[r²SCAN] Ba2BiScTi2O9 (Cmmm): conduction-band effective mass along a = 0.41 mₑ, electron m* (∥ c) = 0.84 mₑ, me* along b = 3.8 mₑ
[r2SCAN+U] Co₂ZnBaF₈ (P-1): electron effective mass along an axis tilted 20 degrees from [1−11] = 0.83 mₑ, electron effective mass along an axis tilted 16 degrees from [111] = 1.0 mₑ, electron effective mass along an axis tilted 19 degrees from [10−1] = 1.2 mₑ
[r2SCAN+rVV10] BaMg2MnSe4 (Cmcm): conduction-band effective mass along a = 0.60 mₑ, me* along b = 1.2 mₑ, electron m* (∥ c) = 1.4 mₑ
[r²SCAN] K₂PtC₄N₄Br₂ (P2₁/c): me* along b = 0.86 mₑ, electron effective mass at 3° from the c axis = 3.4 mₑ, effective mass of conduction electrons along a direction inclined 3° to the reciprocal lattice vector a* = 8.2 mₑ
[r2SCAN+rVV10] C₁₆H₁₂CdN₂O₈ (P2/c): electron m* (∥ c) = 3.0 mₑ, me* along b = 12 mₑ, effective mass of electrons normal to the (100) plane = 46 mₑ
[r²SCAN] SnGaF₅ (Immm): me* along b = 0.55 mₑ, conduction-band effective mass along a = 0.58 mₑ, electron m* (∥ c) = 0.91 mₑ
[r2SCAN+U] V₃Mg₂Ca₃O₁₂ (I4₁/acd): conduction-band effective mass parallel to the ab plane = 34 mₑ, electron m* (∥ c) = 12 mₑ
[r2SCAN+rVV10] RhH₂Cl₆ (C2/c): effective mass of electrons at an angle of 4° to the crystallographic a axis = 11 mₑ, me* along b = 17 mₑ, electron m* at 4° relative to the a–b plane normal = 27 mₑ
[r2SCAN+U] Ni3Mo2O8(TeO3) (C2/m): me* along b = 5.4 mₑ
[r2SCAN+U] MoBiF₆ (R-3): conduction-band effective mass parallel to the ab plane = 0.89 mₑ, electron m* (∥ c) = 0.81 mₑ
[r²SCAN] PuLuO₄ (P4/mmm): conduction-band effective mass parallel to the ab plane = 1.6 mₑ, electron m* (∥ c) = 2.3 mₑ
[r²SCAN] Hg₄AgF₁₀ (C2/m): me* along b = 3.4 mₑ, electron m* (∥ c) = 5.3 mₑ